Calculations on cubic C in Fd-3m (compressive loading in the [100] direction, uniaxial stress state) with GGA-PBEsol yield a true compressive stress (at 24% compressive strain) of 205.1 GPa, a true compressive stress (at 26% compressive strain) of 208.3 GPa, a true compressive stress (at 28% compressive strain) of 208.3 GPa and a true compressive stress (at 30% compressive strain) of 203.7 GPa.